Crystal  Space group  Case  lab value  Functional  Remark  Result
triclinic ScAu3O6  P-1  lead substitutional on gold (Pb_{Au}) (site 2 of 3), 16.7% Pb  -  r2SCAN  -  calculated widest gap near the Fermi level 0.396 eV; calculated gap between filled and empty levels 0.000 eV
Mg3RhPd2Ga3  P-62m  neutral Rh-on-Mg antisite, 27-atom cell, from the pure elements  -  PBEsol  -  formation energy 0.38 eV
monoclinic TaSe2 (tantalum diselenide)  C2/m  -  TaSe2 (α): density 8.6 g/cm³  rVV10  -  lattice constant a 6.114 Å; lattice constant b 3.526 Å; lattice constant c 12.97 Å; density 8.163 g/cm³; mean distance to the nearest neighbour 2.632 Å; mean distance from Se to its 3 nearest neighbours 2.633 Å
monoclinic WCl4 (tungsten tetrachloride)  C2/m  neutral vacant chlorine site (Va_{Cl}) (site 2 of 3), 40-atom cell, Cl-rich  -  r2SCAN  doubtful: it includes the strain energy of another functional's geometry  formation energy 3.09 eV
orthorhombic Sc3In2AlN6  Pmm2  neutral vacant indium site (Va_{In}) (site 1 of 2), 48-atom cell  -  PBEsol  doubtful: the moment doesn't fit the electron count, so bands are partly filled on this k-mesh  net spin moment of the cell 0.601 μB; largest spin moment on one atom 0.040 μB
HfCoPtIn  R3m  Hg substituting for In, 1 in 8  -  PBEsol  -  density of states within about 0.4 eV of the Fermi level 0.574 states/eV per atom; net spin moment of the cell 0.052 μB; largest spin moment on one atom 1.190 μB
cubic BaPt4In  F-43m  neutral vacant platinum site (Va_{Pt}), 24-atom cell, from the pure elements  -  PET-MAD-S 1.6 (machine-learned potential)  -  formation energy 0.87 eV
TiSi2C3  Imm2  (010) surface, 9.6 Å film  -  GW (G0W0@r²SCAN)  -  calculated band gap 1.24 eV
La8Sn5P  I-4  neutral La vacancy (9-fold site), 28-atom cell, from the pure elements  -  r2SCAN  -  formation energy 2.46 eV
tetragonal Cs2MgMnCl6  I4/mmm  bromine substitutional on chlorine (Br_{Cl}), 1 in 18  -  mBEEF  -  net spin moment of the cell 15 μB; largest spin moment on one atom 4.588 μB
cubic PtN2 (platinum pernitride)  Pa-3  molybdenum substitutional on platinum (Mo_{Pt}), 1 in 16  -  r2SCAN  -  lattice constant a 4.836 Å; mean distance from the doped site to its 6 nearest neighbours 2.120 Å; change in volume per atom 0.986 %
monoclinic Ca3Hg2P4  C2/m  -  -  r2SCAN  -  mean distance from P to its 6 nearest neighbours 2.822 Å
orthorhombic ordered Cd0.75Zn0.25S  Amm2  neutral vacant sulfur site (Va_{S}) (next to 2 Cd and 2 Zn), 32-atom cell  -  HISS  -  calculated widest gap near the Fermi level 2.091 eV; calculated gap between filled and empty levels 2.091 eV
Heusler NbRu2Al  -  palladium substitutional on aluminum (Pd_{Al}), 1 in 8  -  PBEsol  -  substitution energy 2.71 eV
Zr2VNi3  R-3m  neutral Ni-on-V antisite, 24-atom cell, from the pure elements  -  r2SCAN  -  formation energy -0.79 eV
orthorhombic MnV2B4  Imm2  -  -  PBEsol  -  volume 8.1 Å³ per atom